## RbSiH3 in P21/m
DFT (PBEsol) results
transverse speed of sound in a polycrystal: 1.820 km/s
elastic Debye temperature: 233.2 K

## LaSn2Sb in P4/mmm, point defect Cd_Sb, 1 out of 8
r²SCAN+D3(BJ) results
density of states within about 0.4 eV of the Fermi level: 0.556 states/eV per atom

## Ba3V2O8 in R-3m, point defect Pt_V, 1 out of 4
DFT (r2SCAN) results
net spin moment of the cell: 1 μB
largest spin moment on one atom: 0.324 μB

## ZrV2B2 in I4/mmm, point defect Ta_V, 1 out of 10
DFT (r2SCAN) results
density of states within about 0.4 eV of the Fermi level: 0.487 states/eV per atom

## ZrCoGe in Pnma, (001) surface, 10.7 Å thick film
PBEsol+DMFT results
largest lasting moment of a d shell in the paramagnet: 0.374 μB
largest instantaneous moment of a d shell: 1.460 μB
mass enhancement of the quasiparticles: 1.315

## BaSrNi2Pb6 in Amm2
DFT-LDA results
density of states within about 0.4 eV of the Fermi level: 0.460 states/eV per atom

## ordered Ba0.5Sr0.5Al2O4 in P-31m, neutral point defect Ba_i, periodic cell with 42 atoms
DD-PBE0 results
calculated widest gap near the Fermi level: 6.210 eV
calculated gap between filled and empty levels: 1.608 eV

## V4Ni2P3 in Amm2, (010) surface, 20.9 Å film
hybrid DFT (HSE06) results
density of states within about 0.2 eV of the Fermi level: 0.375 states/eV per atom

## Y6As2PTe3 in P-1, neutral point defect P_i, periodic cell with 36 atoms
DFT-LDA results
density of states within about 0.4 eV of the Fermi level: 0.329 states/eV per atom

## Pt2S3Se in Pm
r²SCAN+D3(BJ) results
lattice constant a: 5.145 Å
lattice constant b: 3.592 Å
lattice constant c: 6.224 Å
density: 8.159 g/cm³
mean distance to the nearest neighbour: 2.404 Å
mean distance from Se to its 3 nearest neighbours: 2.488 Å

## SrPb4Se2S3 in Immm
BEEF-vdW results
energy of mixing from SrPb4Se5 and SrPb4S5 in the Immm structure: 16.83 meV/atom

## CoNiCu3 in R3m, (11-20) surface, 3.7 Å thick film
DFT (r2SCAN) results
density of states within about 0.2 eV of the Fermi level: 0.582 states/eV per atom
spin polarisation near the Fermi level: -46.67 %
largest spin moment on one atom: 2.081 μB

## monazite-type BiPO4, point defect Mo_P, 1 out of 4
DFT (r2SCAN) results
remark: doubtful: the result may have an error that comes from the set-up or the analysis
largest spin moment on one atom: 0.489 μB

## BaAl3GaO7 in P6_3
hybrid DFT (HSE06) results
elastic Debye temperature: 626.7 K

## ordered Hf0.125Zr0.875N in P-6m2, point defect S_N (site 1 of 4), 12.5% S doping
hybrid DFT (HSE06) results
density of states within about 0.4 eV of the Fermi level: 0.238 states/eV per atom

## TlAlI4 in P2_1/c, neutral point defect He_i, 24-atom simulation cell, with respect to the elemental phases
revTPSS results
remark: doubtful: it includes the strain energy of another functional's geometry
formation energy: 0.05 eV

## Rh6In3B2Sn2 in P-62m, neutral point defect V_Sn, periodic cell with 26 atoms
DFT (r2SCAN) results
mean outward shift of the defect site's first shell of neighbours: 0.086 Å
largest shift of a host atom: 0.104 Å

## Na2TlSbI6 in R3
DFT (PBEsol) results
calculated widest gap near the Fermi level: 1.708 eV
calculated gap between filled and empty levels: 1.708 eV

## AuAg4Zn4 in I4/mmm, (110) surface, 18.6 Å thick film
SCAN+rVV10 results
work function: 4.55 eV

## Sr2MgPt4Ga3 in P-4m2
r²SCAN+SOC results
density of states within about 0.4 eV of the Fermi level: 0.420 states/eV per atom

## LiAuC2 in P-6m2, (11-20) surface, 16.9 Å film
hybrid DFT (HSE06) results
calculated band gap: 2.07 eV

## Mg2PtAg3O6 in C2/m
DFT-LDA results
remark: doubtful: it includes the strain energy of another functional's geometry
formation energy: -1.44 eV/atom

## IrCuO4 in I4_1md, (110) surface, 4.4 Å thick film
hybrid DFT (HSE06) results
remark: doubtful: it includes the strain energy of another functional's geometry
surface energy: 0.95 J/m2

## ordered AlTa0.5Nb0.5O4 in Cm
DFT (PBEsol) results
calculated widest gap near the Fermi level: 3.648 eV
calculated gap between filled and empty levels: 3.648 eV